First-principles data

bcc Mo(110)/Cl (12.5 atoms/nm²)/bcc Mo(110) interface, stacking from bottom to top, close-packed rows parallel
functional: PBEsol + Landauer transport
remark: the same calculation in r2SCAN missed its lab check on sharp joins of pure metals; an idealized interface; tunneling, so only an order of magnitude
specific resistance: 149 fΩ m²
mean electron reflection probability: 99.4 %
Landauer conductance per area: 0.006686 ×10¹⁵ S/m²

the Σ73 (661)[1-10] symmetric tilt grain boundary in fcc Cu
functional: r2SCAN + Landauer transport
remark: this method missed its lab check; may include another fault beside the boundary
specific resistance: 0.161 fΩ m²
mean electron reflection probability: 15.8 %
Landauer conductance per area: 0.9835 ×10¹⁵ S/m²

CsCl-type RuAl(110)–O–CsCl-type RuAl(110) junction with 14.3 O atoms per nm², stacking from bottom to top, close-packed rows parallel
functional: r2SCAN + Landauer transport
remark: this method missed its lab check on sharp joins of pure metals; an idealized interface; it has moments that may be an artifact; a lower structure may exist
specific resistance: 7.30 fΩ m²
mean electron reflection probability: 90.8 %
Landauer conductance per area: 0.1244 ×10¹⁵ S/m²

the asymmetric 54.0° grain boundary (-2 -11 8)/(-4 -1 2) (Σ63) in fcc Ir
functional: LAK + Landauer transport
remark: the same calculation in r2SCAN missed its lab check; a lower structure may exist
specific resistance: 0.661 fΩ m²
mean electron reflection probability: 56.9 %
Landauer conductance per area: 0.8603 ×10¹⁵ S/m²

asymmetric 44.4° grain boundary (1 -11 5)/(-1 -1 1) (Σ21) in fluorite NiSi2
functional: r2SCAN + Landauer transport
remark: this method missed its lab check on pure metals' clean boundaries
specific resistance: 4.18 fΩ m²
mean electron reflection probability (incident from the (1 -11 5) grain): 69.0 %
mean electron reflection probability (incident from the (-1 -1 1) grain): 70.6 %
Landauer conductance per area: 0.1669 ×10¹⁵ S/m²

Σ15 (5-12)[11-2] symmetric tilt grain boundary in bcc W
functional: LAK + Landauer transport
remark: the same calculation in r2SCAN missed its lab check
specific resistance: 1.50 fΩ m²
mean electron reflection probability: 53.0 %
Landauer conductance per area: 0.3544 ×10¹⁵ S/m²

the Σ3 (110) twist grain boundary in fcc Rh
functional: LAK + Landauer transport
remark: the same calculation in r2SCAN missed its lab check
specific resistance: 0.415 fΩ m²
mean electron reflection probability: 49.3 %
Landauer conductance per area: 1.188 ×10¹⁵ S/m²

(112) boundary between twin-related grains of MnP-type NiSi
functional: r2SCAN + Landauer transport
remark: this method missed its lab check on pure metals' clean boundaries
specific resistance: 2.05 fΩ m²
mean electron reflection probability: 54.6 %
Landauer conductance per area: 0.2665 ×10¹⁵ S/m²

57° (6 -1 -5 -9)/(-2 5 -3 -11) asymmetric GB in hcp Ru
functional: r2SCAN + Landauer transport
remark: this method missed its lab check
specific resistance: 0.687 fΩ m²
mean electron reflection probability (incident from the (6 -1 -5 -9) grain): 53.9 %
mean electron reflection probability (incident from the (-2 5 -3 -11) grain): 55.2 %
Landauer conductance per area: 0.7934 ×10¹⁵ S/m²

Σ25 (710)[001] symmetric tilt grain boundary in fcc Al
functional: r2SCAN + Landauer transport
remark: this method missed its lab check
specific resistance: 0.279 fΩ m²
mean electron reflection probability: 29.0 %
Landauer conductance per area: 1.038 ×10¹⁵ S/m²

Σ11 (113)[1-10] symmetric tilt grain boundary in bcc Ta
functional: r2SCAN + Landauer transport
remark: this method missed its lab check
specific resistance: 0.754 fΩ m²
mean electron reflection probability: 56.8 %
Landauer conductance per area: 0.7533 ×10¹⁵ S/m²

Mo/TaN/Mo trilayer of bcc Mo(110) and approximately 10 Å of TaN quenched from the melt, lowest-energy structure of 3 small-cell samples, stack written from bottom to top, close-packed directions parallel
functional: LAK + Landauer transport
remark: the same calculation in r2SCAN missed its lab check on sharp joins of pure metals; a learned potential made the glass
specific resistance: 4.69 fΩ m²
mean electron reflection probability: 84.0 %
Landauer conductance per area: 0.1789 ×10¹⁵ S/m²

the C54 TiSi2(001) / 6.8 N atoms per nm² / C54 TiSi2(001) junction, listed from the bottom up, close-packed rows parallel, with a the shortest axis and c the longest
functional: LAK + Landauer transport
remark: the same calculation in r2SCAN missed its lab check on sharp joins of pure metals; an idealized interface
specific resistance: 3.02 fΩ m²
mean electron reflection probability: 61.9 %
Landauer conductance per area: 0.2047 ×10¹⁵ S/m²

C54 TiSi2(001) / 7 atomic planes of Ti-terminated rock-salt TiN(111) / C54 TiSi2(001) junction, layer sequence from the bottom, lattice-matched with 3:7:3 surface cells, maximum strain of 3%, close-packed rows rotated 18° and 18°, each relative to the crystal below, lattice parameters a < b < c
functional: PBEsol + Landauer transport
remark: the same calculation in r2SCAN missed its lab check on sharp joins of pure metals; an idealized interface
specific resistance: 3.21 fΩ m²
mean electron reflection probability: 63.6 %
Landauer conductance per area: 0.1977 ×10¹⁵ S/m²

the Σ3 (11-1)/(-1-15)[1-10] asymmetric tilt grain boundary in rock-salt TiN
functional: r2SCAN + Landauer transport
remark: this method missed its lab check on pure metals' clean boundaries; a lower structure may exist; may not be converged
specific resistance: 1.83 fΩ m²
mean electron reflection probability (incident from the (11-1) grain): 71.3 %
mean electron reflection probability (incident from the (-1-15) grain): 67.8 %
Landauer conductance per area: 0.3798 ×10¹⁵ S/m²

(10-12)[1-210] symmetric tilt grain boundary of hcp Ti
functional: LAK + Landauer transport
remark: the same calculation in r2SCAN missed its lab check
specific resistance: 0.952 fΩ m²
mean electron reflection probability: 37.5 %
Landauer conductance per area: 0.3938 ×10¹⁵ S/m²